According to r2SCAN molecular dynamics, one impact of a neutral 25 eV Ar atom on GaN(0001), with three Cl for every four top Ga atoms (incident along the normal, aimed at a point 0.1 Å from the highest atom, which is Cl, on a line that passes 0.13 Å from Cl 2.1 Å above the top and 0.40 Å from Ga at the top, slab at 0 K) (remark: the total energy wasn't well conserved; one trajectory, not a mean) has a final kinetic energy of the remaining atoms after 500 fs of 7.20 eV, a potential-energy increase ΔEp in the final frame, at 500 fs of 8.28 eV and an E_diss (damping into the surrounding solid, end of the 500 fs run) of 7.79 eV.

According to r2SCAN molecular dynamics, one impact of a neutral 50 eV Ar atom on Si(100)-(2×1):F with one F per dimer Si atom (incident along the normal, aimed at a point 0.1 Å from the middle of the widest gap between the top atoms, on a line that passes 1.89 Å from Si 1.2 Å below the top and 0.15 Å from Si 2.5 Å below the top, slab at 0 K) (remark: the slab is thin for this impact; one trajectory, not a mean) has a final kinetic energy of the remaining atoms after 543 fs of 2.86 eV, a potential-energy increase ΔEp in the final frame, at 543 fs of 13.44 eV and an E_diss (damping into the surrounding solid, end of the 543 fs run) of 9.80 eV.

According to r2SCAN molecular dynamics, one impact of a neutral 25 eV H atom on structurally rearranged model of a-Si3N4 with F and NH species (incident along the normal, on a line that passes 1.77 Å from H 0.7 Å above the top and 1.30 Å from N at the top, slab at 0 K) (remark: the total energy wasn't well conserved; one trajectory, not a mean; a learned potential made the glass) has a final kinetic energy of the remaining atoms after 59 fs of 20.86 eV, a potential-energy increase ΔEp in the final frame, at 59 fs of 3.27 eV and an E_diss (damping into the surrounding solid, end of the 59 fs run) of 0.31 eV.